DFT results

amorphous SiO$_2$ bearing 2.1 trimethylsiloxy (OSiMe3) groups and 2.1 OH per nm², surface Si atom (bonded to O and 2 C, and to C of the adsorbate; 1.1 Å below the adsorbate-free surface's top heavy atom) beside reacted 3-hexyne (turned into C7H13 (with CH3 from the slab, on Si)), surface coverage 0.69 nm⁻² by r2SCAN+rVV10 (remark: one small patch, and a learned potential made the glass; the surface is metastable, as it has a lower form; other products may be lower) → length of the Si–O bond 1.66 Å, length of the Si–C bond 1.86 Å, silicon–carbon bond distance to the adsorbate 1.88 Å
monoclinic HfO2 [P21/c], Lu on Hf's site next to a vacancy of O, charge 0, spin 1/2, on the O site with 3 Hf at a mean 2.08 Å, about C1 symmetry, nucleus: Lu with 6 O at 2.13 to 2.27 Å, part of the defect, 4.05 Å from the atom with the most spin by DD-PBE0 on HSE06 geometries (remark: the isotropic part lacks core polarization) → isotropic ¹⁷⁵Lu hyperfine coupling a 294 MHz, anisotropic ¹⁷⁵Lu hyperfine constant b (A∥ = a + 2b) 24.1 MHz